Calculated properties

We ran optB88-vdW on the (10-11) surface of Pd3S2 in R32 (8.7 Å film) and found that its vacuum work function is 4.9 eV.
We ran r2SCAN+SOC on the (1 0 0) face of Ag2AsSbSr in P4/nmm (11.5 Å film) and found that its vacuum work function is 4.2 eV.
We ran hybrid DFT (HSE06) on the (1 1 0) face of Mo3Nb2Ti in P4/mmm (6.7 Å film) and found that its vacuum work function is 4.7 eV.
We ran DFT (LDA) on a (100) thin film of LuSn2Zn (about 8 Å thick, with Sc for the outermost Lu) and found that its vacuum work function is 4.3 eV.
When a (110) film of AgIn5 (about 9 Å thick, with Cd for the outermost In) is calculated with DFT-PBEsol, the vacuum work function is 4.1 eV.
We ran vdW-DF on the (11-20) face of Na2Se4TaV in P-6m2 (8.6 Å film) and found that its vacuum work function is 4.0 eV.
We ran MS-PBEl on the (0 1 0) face of AlTi3Zn in Cmcm (10.3 Å film) and found that its vacuum work function is 4.1 eV.
When the (110) surface of La3Au2Si4 in C2/m (7.9 Å film) is calculated with DFT (r2SCAN), the vacuum work function is 3.2 eV.
We ran HSEsol on the (0001) face of Fe3Si (triiron silicide) in P63/mmc (6.1 Å film) (remark: doubtful) and found that its vacuum work function is 4.8 eV.
We ran r2SCAN+rVV10 on the (1 0 0) face of GeTiY in I4/mmm (6.0 Å film) and found that its vacuum work function is 3.7 eV.
We ran DFT-PBEsol on the (10-10) face of BaIrO3 (barium iridium trioxide) in P63mc (14.8 Å film) and found that its vacuum work function is 2.9 eV.
We ran HISS on the (10-11) surface of Pt2PdSi4 in R-3m (9.9 Å film) and found that its vacuum work function is 5.1 eV.